Task: estimate the DFT-r2SCAN result for a near-interface O vacancy with added NH, for a-HfO2 on a-In2O3 (distance from interface 1 into the amorphous In2O3: 0.6 Å) (remark: one site in one model; one charge is only metastable; the glass itself may hold the carrier; includes a wider rearrangement of the stack; the same calculation in HSE06 missed its lab check).
Answer: trap energy ET − EV for the +2/+1 transition, with respect to the a-In2O3 valence band 1.39 eV